DFT results

With DFT (PBEsol), we obtain for rhombohedral Ti2SbBi (R-3m, rhombohedral) a formation energy per atom of -0.2 eV per atom.

Calculations on monoclinic Au4Si2TeSe5 (Cm, monoclinic) with hybrid DFT (HSE06) yield a formation energy per atom of -0.2 eV per atom.

With PET-OMAD-S (machine-learned potential), we obtain for monoclinic ZnTeSe4 (P2/c, monoclinic) a formation energy per atom of 0.0 eV per atom.

Calculations on monoclinic Be4CdZn2STe6 (Cm, monoclinic) with DFT (PBEsol) yield a formation energy per atom of -0.4 eV per atom.